Computed values

HISS gives the S-substituted N dangling bond (two Ga and one Al back-bond) near the interface of SiO$_2$ grown on the polar faces of Al$_{0.25}$Ga$_{0.75}$N (depth 1.1 Å in the Al$_{0.25}$Ga$_{0.75}$N, N-polar (000-1) face against SiO$_2$, interface 2) (remark: one site in one model; shallow levels aren't counted) a defect charge q stable over the whole Al$_{0.25}$Ga$_{0.75}$N bandgap of 0.00 e.
HISS predicts that a silicon dangling bond back-bonded to three N atoms with an Cl atom added, near the interface of Si$_3$N$_4$ on the polar faces of Al$_{0.25}$Ga$_{0.75}$N (depth 5.1 Å in a-Si$_3$N$_4$ from interface 2 with the N face (000-1) of Al$_{0.25}$Ga$_{0.75}$N) (remark: one site in one model; shallow levels aren't counted; a lower structure may be missing) has a defect charge q stable over the whole Al$_{0.25}$Ga$_{0.75}$N bandgap of 0.00 e.